Calculated properties

cubic germanium telluride (Fm-3m, #225) was studied in MACE-MPA-0 (machine-learned potential), where its highest zone-centre vibration of the computed cell equals 86.77 cm⁻¹.
Within LDA, ordered SnSe0.5S0.5 (P4/mmm, #123) is found to have a highest zone-centre vibration of the computed cell of 110.1 cm⁻¹.
Within SevenNet-l3i5 (machine-learned potential), MgSnZn4O6 (Cm) is found to have a highest zone-centre vibration of the computed cell of 514.0 cm⁻¹.
Within EAM (force field), Au3AgMg4 (Im-3m, #229) is found to have a highest zone-centre vibration of the computed cell of 279.7 cm⁻¹ and an energy of mixing from MgAu and MgAg in the Pm-3m structure of 2.940 meV/atom.